First-principles data

When the diamond-cubic Si Σ3 (77-5)/(-1 -1 11)[1-10] ATGB is calculated with DFT-HSE06 (remark: not checked against measurements; a lower structure may exist; may depend on the cell's size), the grain boundary energy is 0.902 J/m^2.

When the Σ67 [1-10](337) STGB in fcc Cu is calculated with DFT-PBEsol (remark: the same calculation in r2SCAN missed its lab check; a lower structure may exist; may depend on the cell's size), the grain boundary energy is 0.685 J/m^2.

We ran DFT-r2SCAN on the (120) TB in C54 TiSi2 (axis convention a < b < c) (remark: not checked against measurements; a lower structure may exist) and found that its grain boundary energy is 1.211 J/m^2 and its interface excess volume per area is 0.19 Å.

We ran DFT-PBEsol on the (11-21)[1-100] symmetric tilt grain boundary in hcp Hf (remark: the same calculation in r2SCAN missed its lab check) and found that its grain boundary energy is 0.362 J/m^2.